Calculated properties

| Crystal | Space group | Case | Theory | Remark | Result |
|---|---|---|---|---|---|
| amorphous Al2O3 with 7.2 OH per nm² | - | F atom (in a molecule with no bond to the surface; bonded to C; F-C 1.35 Å; one of 2 alike) of intact adsorbed hexafluorobutadiene, coverage 0.90 per nm² | r²SCAN on r²SCAN+rVV10 geometries | one small patch, and a learned potential made the glass; the surface is metastable, as it has a lower form | Q_Bader of F (ground state) -0.64 e; atoms-in-molecules (AIM) charge on F with the core vacancy present and its charge counted 0.07 e; ΔN_Bader of the adsorbate (core-hole state minus ground state, overestimates charge transfer) 0.06; full span of initial-state F 1s XPS shifts within the set of like atoms (highest − lowest) 0.47 eV |
| (0001)-oriented β-Si₃N₄ with surface concentrations of 6.0 × 10¹⁴ OH/cm² and 6.0 × 10¹⁴ NH/cm² | - | C atom (in C16H40N4Ta, which has no bond to the surface; bonded to 2 H, N and C; one of 6 alike) of reacted Ta(NtBu)(NEt2)3 (turned into C16H40N4Ta (with H from the slab, with no bond to the surface)), 0.67 nm⁻² coverage | r²SCAN+rVV10 | the surface is metastable, as it has a lower form; other products may be lower | d_min(C–H) 1.09 angstrom; C-H bond length (max) 1.10 angstrom; length of the C–N bond 1.46 angstrom; C–C bond length 1.53 angstrom; height above the topmost non-hydrogen atom of the adsorbate-free surface 4.1 angstrom |
| bare β-Ga₂O₃(010) slab | - | etch step COF2(g) → COF (on 1 Ga and 1 O) + F (on 2 Ga), with the surface's Ga-O parted (COF2 breaking its C-F bond), 1.37 nm² supercell | r²SCAN+rVV10 | not checked against measurements; the surface is metastable, as it has a lower form | pre-reaction adsorption energy (negative = favorable) -0.91 eV; reaction energy from separated reactants to product -3.64 eV |
| h-BN | P63/mmc | Mg on B's site next to Mg on B's site, at the measured lattice, charge -1, spin 1/2, about C1 symmetry, nucleus: Mg with 4 N at 1.92 to 2.27 Å, part of the defect, 1.92 Å from the atom with the most spin | PBEsol on HSE06 geometries | this charge is never the stable one; the isotropic part lacks core polarization | isotropic part of the ²⁵Mg hyperfine tensor 2.22 MHz; anisotropic ²⁵Mg hyperfine coupling constant b (A∥ = a + 2b) -1.42 MHz |
| In on Al's site near the interface of Al2O3 on As-terminated In0.5Ga0.5As(001) | - | 5.1 Å from the upper As-terminated (001) face of In₀.₅Ga₀.₅As, interface 1, into amorphous Al₂O₃, 5 O bonded | HSE | one site in one model; one charge is only metastable; the glass itself may hold the carrier; includes a wider rearrangement of the stack; not converged with the cell's size; this method missed its lab check; includes rebonding | ΔQ between the relaxed geometries of charge states 0 and -1 25.4 amu^½ Å |
| a-In-Zn-O (cation ratio In:Zn = 5:1) | - | O atom (bonded to 3 In; 3.88 Å from the defect) at two interstitial H from a split H2 (charge 0; as one H on metal and a hydroxyl; the metals nearest to either H are In at 1.8 Å, Zn at 2.3 Å, Zn at 2.4 Å, In at 2.8 Å and In at 2.8 Å) | HSE06 on r²SCAN geometries | such values missed their lab check; a learned potential made the glass | ¹⁷O quadrupole coupling constant (C_Q) 5.83 MHz |
| 1T-HfSe₂ monolayer, free-standing, with one top-side Se point vacancy and one Ca atom | - | - | HSE06+rVV10 on r²SCAN+rVV10 geometries | the same calculation in r2SCAN+rVV10 missed its lab check; a site away from the opening is lower | adsorption energy at the most stable site, relative to the isolated atom (positive = bound) 3.07 eV; energy at the most stable site relative to an adatom on the pristine sheet 0.02 eV |
| Si(CH₂Cl)(CH₃)₂-OSiH₃ (a model compound for silanized oxides or low-k films) undergoing Si–O cleavage by HF₂⁻ in aqueous medium | - | 3 extra explicit H2O, [etchant] = 1 M, associative pathway | r²SCAN-D4/SMD//B3LYP-D4 | this method missed its lab check; the change with temperature is unreliable | log10(k_Eyring/s⁻¹) per bond at 80 °C with 1 mol/L etchant 0.6 |
| hydroxylated hexagonal La₂O₃(0001) (10.0 OH/nm²) | - | Si atom (in H2ISi; bonded to 2 H and I, and to O of the surface) of reacted SiH2I2 (split into H2ISi (on O) and I (on La)), 0.83 nm⁻² coverage | r²SCAN ΔSCF on r²SCAN+rVV10 geometries | its lab check passed, but had no case like this; one of several forms of this termination; the surface is metastable, as it has a lower form; other products may be lower; a little less sure, as it converged slowly | Si 2p3/2 binding energy (referenced to the vacuum level of the adsorbate-free surface, calibrated to one measured line) 104.97 eV |
| product complex of the gas-phase protolysis TaH2(CH3O)Cp2 + CH3OH → TaH(CH3O)2Cp2 + H2 | - | multiplicity = 1 | ωB97X-D3(BJ) | - | Ta-H internuclear distance for the bond broken in going from reactants to products 4.30 angstrom; Mayer bond order (MBO) of the Ta–H bond cleaved during the reaction 0.00; H-O internuclear distance for the bond broken in going from reactants to products 2.43 angstrom; Mayer bond order (MBO) of the H–O bond cleaved during the reaction 0.00; Ta–O distance (bond formed in the reaction) 2.00 angstrom; Mayer bond order of the new Ta–O bond made by the reaction 0.93 |
| clean m-HfO₂(1̄11) | - | Cl atom (in Cl3Ti; bonded to Ti, and to Hf of the surface) of the adsorbed product of the step TiCl3* → TiCl2* + Cl* (earlier: TiCl4 dissociates at its bond to Cl), 0.76 nm⁻² coverage | r²SCAN ΔSCF on r²SCAN+rVV10 geometries | not checked against measurements; the product may have lower forms | Cl 2p3/2 core-level shift (CLS) from the line of Cl bound to Ti in gas-phase TiCl₄ -1.43 eV; initial-state contribution to the Cl 2p3/2 core-level shift relative to Cl bonded to Ti in gas-phase TiCl₄ -0.30 eV; final-state component ΔE_final of the Cl 2p3/2 shift from Cl bonded to Ti in TiCl₄ gas -1.13 eV |
| wz-AlN:Mg,Zr with 8.33% Mg and 8.33% Zr as percentages of all cation sites | - | uniform switching path through layered-hexagonal, (0001) film, ε_biax = -2%, one quasirandom Al₄₀Mg₄Zr₄N₄₈ cell | GGA-PBEsol | not checked against measurements | transition-state energy for polarization switching, relative to the initial polar state 436.2 meV per formula unit; energy of the switched state relative to the initial state, with the dopant sites unchanged 5.9 meV per formula unit; Ps along c (ΔP/2) 133.9 μC/cm2 |
| SiH₃N(CH₃)₂ on C₆H₆-precovered (1.8 nm⁻²) Si-terminated tetragonal MoSi₂(112) | - | 1.65 nm² surface supercell | optB88-vdW//rev-vdW-DF2 | the same calculation in rev-vdW-DF2 missed its lab check on clean surfaces; an adsorbed state may be short-lived; the clean surface's cell may differ in width | ΔE_ads relative to the clean surface (positive = weaker adsorption) 0.43 eV |
| α-cristobalite SiO2(101) with 4.9 single silanols per nm² | - | band of the antisymmetric C-H stretch of CH2 bonded to C and O (one mode per cell) at the reacting site after the step O-H* + SiMe3(OEt) → O-SiMe2(OEt)* + CH4, 1.6 nm² cell | rev-vdW-DF2 | not checked against measurements; the product may have lower forms | out-of-plane IR intensity per cell 0.0 km/mol |
| HZO | Pc, No. 7 | Sb-on-Hf substitution, polar orthorhombic phase, Hf and Zr in alternate (001) planes, charge 0, spin 1/2, about C1 symmetry, nucleus: Sb with 6 O at 2.02 to 2.33 Å, part of the defect and with the most spin | HSE | this charge is never the stable one | f-orbital spin population in the atom's PAW sphere 0.002 electrons |
| surface reaction CH₂N_ads → CH₂_ads + N_ads on RuAl(110), Al/Ru termination | - | - | r²SCAN+rVV10//rev-vdW-DF2 | the same calculation in rev-vdW-DF2 missed its lab check; the slab's lower magnetic state isn't used | Ea from the adsorbed reactant 1.66 eV |